Q: What does RPBE//rev-vdW-DF2 give for the surface reaction CHCHO_ads → HCO_ads + CH_ads over Ru(10$\bar{1}$1) (remark: not checked against measurements)?
A: The energy change of the surface reaction, each species adsorbed on its own is -0.81 eV.

Task: estimate the RPBE//rev-vdW-DF2 result for the reaction MoOCl2* → MoOCl* + Cl* on Mo(321) (remark: this method puts whole depositions too far uphill).
Answer: energy change of the surface reaction, each species adsorbed on its own -0.91 eV